First-principles data

wurtzite ZnS with 50% Mg on the cation sublattice (no applied stress, one SQS realization with cell contents Zn24Mg24S48, uniformly poled (one domain)) was studied in DFT-LDA (remark: not checked against measurements), where its elastic stiffness coefficient c11 (Voigt notation) equals 108 GPa, its elastic stiffness coefficient c12 (Voigt notation) equals 59 GPa, its elastic stiffness coefficient c13 (Voigt notation) equals 50 GPa, its elastic stiffness coefficient c33 (Voigt notation) equals 117 GPa and its elastic stiffness coefficient c44 (Voigt notation) equals 22 GPa.

Within r2SCAN meta-GGA, polar orthorhombic ZrO2 (space group Pca2_1) with 12.5% of the cations replaced by La and 6.25% by W (fully relaxed (zero stress), one Zr26La4W2O64 SQS realization, single ferroelectric domain, Voigt axes 1 ∥ long lattice vector and 3 ∥ P counted from fluorite) (remark: not checked against measurements) is found to have an elastic stiffness coefficient c11 (Voigt notation) of 235 GPa, an elastic stiffness coefficient c22 (Voigt notation) of 318 GPa, an elastic stiffness coefficient c33 (Voigt notation) of 320 GPa, an elastic stiffness coefficient c23 (Voigt notation) of 120 GPa, an elastic stiffness coefficient c13 (Voigt notation) of 74 GPa and an elastic stiffness coefficient c12 (Voigt notation) of 101 GPa.

Within DFT (PBEsol), polar orthorhombic (Pca21) Hf0.5Zr0.5O2 with Si on 6.25% of the cation sites and Ce on 6.25% of the cation sites (stress-free, one quasi-random Hf14Zr14Si2Ce2O64 cell, single domain, axis 1 the long one and 3 along the polarization as counted from fluorite) (remark: not checked against measurements) is found to have an elastic stiffness coefficient c11 (Voigt notation) of 293 GPa, an elastic stiffness coefficient c22 (Voigt notation) of 327 GPa, an elastic stiffness coefficient c33 (Voigt notation) of 335 GPa, an elastic stiffness coefficient c23 (Voigt notation) of 113 GPa, an elastic stiffness coefficient c13 (Voigt notation) of 102 GPa and an elastic stiffness coefficient c12 (Voigt notation) of 115 GPa.

Within DFT (PBEsol), Si-alloyed polar Pca2₁ Hf0.75Zr0.25O2 with Si on 3.12% of cation sites (fully relaxed (zero stress), one Hf23Zr8SiO64 SQS realization, single ferroelectric domain, Voigt axes 1 ∥ long lattice vector and 3 ∥ P counted from fluorite) (remark: not checked against measurements) is found to have an elastic stiffness coefficient c11 (Voigt notation) of 336 GPa, an elastic stiffness coefficient c22 (Voigt notation) of 378 GPa, an elastic stiffness coefficient c33 (Voigt notation) of 378 GPa, an elastic stiffness coefficient c23 (Voigt notation) of 131 GPa, an elastic stiffness coefficient c13 (Voigt notation) of 104 GPa and an elastic stiffness coefficient c12 (Voigt notation) of 129 GPa.